compound	symmetry	theory	remark	mean AM spin splitting at the HSE06 level [eV]
Na2MnH2O	No. 9	a study of an altermagnet's splitting in HSE06 (with r²SCAN's k-mesh correction)	from a coarse k-mesh	0.108
AgHgNiCl6	No. 7	a test of r²SCAN+rVV10's magnetic order (no splitting calculated)	-	0.000
CuCrO2	R-3m	a test of r²SCAN+U's magnetic order (no splitting calculated)	-	0.000
CuRhO(PO4)	No. 15	a study of an altermagnet's splitting in HSE06 (with r²SCAN's k-mesh correction)	from a coarse k-mesh	0.036
CaMn2Cu3P3	No. 38	a study of an altermagnet's splitting in HSE06 (with r²SCAN's k-mesh correction)	-	0.084
MnRuO4	No. 14	a test of r²SCAN+U's magnetic order (no splitting calculated)	-	0.000
MnOF	No. 31	a test of r²SCAN+U's magnetic order (no splitting calculated)	-	0.000
Mo3SeBr7	P3m1	a test of r²SCAN+U+rVV10's magnetic order (no splitting calculated)	-	0.000
TlMnF4	C2/c	a test of r²SCAN+U's magnetic order (no splitting calculated)	-	0.000
CsTiBr3	No. 194	a test of r²SCAN+U+rVV10's magnetic order (no splitting calculated)	-	0.000
Mg2ScCr3O8	No. 5	a test of r²SCAN's magnetic order (no splitting calculated)	-	0.000
CdMnCl4	Fdd2	a study of an altermagnet's splitting in HSE06 (with r²SCAN+U+rVV10's k-mesh correction)	-	0.052
Pd2(OH)F3	No. 4	a study of an altermagnet's splitting in HSE06 (with r²SCAN's k-mesh correction)	-	0.029
FeSbO4	No. 30	a study of an altermagnet's splitting in HSE06 (with r²SCAN+U's k-mesh correction)	from a coarse k-mesh	0.040
HgMn2O4	No. 141	a study of an altermagnet's splitting in HSE06 (with r²SCAN's k-mesh correction)	from a coarse k-mesh	0.081
MnCl2	P42/mnm	a study of an altermagnet's splitting in HSE06 (with r²SCAN+U+rVV10's k-mesh correction)	-	0.126
Li2FeO3	No. 36	a study of an altermagnet's splitting in HSE06 (with r²SCAN+U's k-mesh correction)	from a coarse k-mesh	0.035
Fe2S3	No. 36	a study of an altermagnet's splitting in HSE06 (with r²SCAN's k-mesh correction)	-	0.050
La2Cu2O5	P42/m	a test of r²SCAN's magnetic order (no splitting calculated)	-	0.000
BaRu2O5F2	No. 5	a study of an altermagnet's splitting in HSE06 (with r²SCAN's k-mesh correction)	-	0.101
Co2VO5	No. 15	a study of an altermagnet's splitting in HSE06 (with r²SCAN+U's k-mesh correction)	from a coarse k-mesh	0.112
FeVO3(OH)	No. 14	a test of r²SCAN+U's magnetic order (no splitting calculated)	-	0.000
Ca2CuFeO3S	P4/nmm	a test of r²SCAN's magnetic order (no splitting calculated)	-	0.000
Li6VCl8 Suzuki phase	-	a test of r²SCAN's magnetic order (no splitting calculated)	-	0.000
CuNi2Sb2O6(OH)4	No. 14	a study of an altermagnet's splitting in HSE06 (with r²SCAN's k-mesh correction)	from a coarse k-mesh	0.035
RuSF3	No. 9	a study of an altermagnet's splitting in HSE06 (with r²SCAN's k-mesh correction)	from a coarse k-mesh	0.049
MgFe3O2(PO4)2	No. 14	a test of r²SCAN+U's magnetic order (no splitting calculated)	-	0.000
LiCa2FeN2	No. 132	a study of an altermagnet's splitting in HSE06 (with r²SCAN's k-mesh correction)	-	0.050
FePdF6	R-3	a test of r²SCAN+U's magnetic order (no splitting calculated)	-	0.000
AgCuMnTe2	No. 9	a study of an altermagnet's splitting in HSE06 (with r²SCAN's k-mesh correction)	from a coarse k-mesh	0.064
orthorhombic TmCrO3	-	a study of an altermagnet's splitting in HSE06 (with r²SCAN+U's k-mesh correction)	from a coarse k-mesh	0.023
AgMnSeI	No. 9	a study of an altermagnet's splitting in HSE06 (with r²SCAN's k-mesh correction)	from a coarse k-mesh	0.082